Computed values

We ran GGA-PBE on Sn incorporated on the Ge sublattice (7-fold site) in Pt5NiGe3Si [Amm2] (1 out of 9) and found that its DOS within ~0.4 eV of EF is 0.395 states/eV per atom. When Pt4GeSi [C2/m] is calculated with PBE+rVV10L, the theoretical bandgap energy is 0.0 eV. We ran SCAN on a neutral vacant Al site (site 3 of 5) in NbWAl10 [P312] (36-atom host supercell) (remark: doubtful) and found that its DOS within ~0.4 eV of EF is 0.305 states/eV per atom. When Zr2NbC2N [P-3m1] is calculated with PET-OMAD-S (machine-learned potential), the volume per atom is 12 Å³/atom. We ran GGA-PBE on Ga4AlBi5 [Imm2] and found that its theoretical bandgap energy is 0.0 eV. When neutral Be on the Ti site (next to 6 Be, 2 Ga and 6 Ti) in Be2GaTi3 [P-3m1] (36-atom host supercell) is calculated with GGA-PBEsol, the DOS within ~0.4 eV of EF is 0.628 states/eV per atom. When the (110) surface of SrCaTe2 [P4/mmm] (9.7 Å film) is calculated with r²SCAN, the ionisation energy is 4.7 eV. When a neutral Zn vacancy in Zn2SSe [P-4m2] (under -0.8% of biaxial strain in the (001) plane, 32-atom cell, from the pure elements) is calculated with GGA-PBEsol, the formation energy E_f is 3.4 eV. We ran PBE+D3(BJ) on a sheet of WCTe [Cmc21] (2 layers) and found that its mean nearest-neighbour distance is 2.318 Å, its thickness between the outermost atoms is 14.46 Å and its mean interlayer spacing ⟨d⟩ is 8.363 Å. We ran PET-MAD-S 1.6 (machine-learned potential) on Sn4Se5S3 [P1] and found that its heat of formation is -0.4 eV per atom. We ran GGA-PBE on the (11-20) surface of AuAg [R-3m] (film 8.8 angstroms in thickness) and found that its mean nearest-neighbour distance is 2.853 Å, its height difference between the highest and lowest nuclei in the film is 7.248 Å and its smallest interatomic separation is 2.815 Å. We ran HSE03 on a neutral vacant O site (next to 1 Al) in CdAl2SnO6 [P-3m1] (30-atom host supercell) and found that its theoretical maximum gap around the Fermi energy is 1.189 eV and its theoretical E_LUMO − E_HOMO is 1.189 eV. When W2Mo2S7Te [P3m1] is calculated with r2SCAN+D3(BJ), the a-axis length is 3.211 Å and the c is 25.17 Å. When HfZrSn2S8 [C2/m] is calculated with r²SCAN, the hole conductivity effective mass (directional harmonic mean) is 0.736 mₑ and the ΔE_mix vs. Imma ZrSnS4 and Imma HfSnS4 is 0.166 meV atom⁻¹. We ran GGA-PBE on Ag incorporated on the Si sublattice (site 2 of 4) in SiO2 [C2] (12.5% Ag substitution) and found that its mean dopant–neighbour distance over the 4 closest atoms is 1.981 Å and its change in cell volume per atom is -1.910 %. When Cd2MgZnS3Te [Pm] is calculated with r²SCAN, the highest Γ-point phonon frequency of the simulation cell is 327.5 cm^-1 and the ΔE_mix vs. Pm Cd2Zn2S3Te and Pm Cd2Mg2S3Te is -22.35 meV atom⁻¹.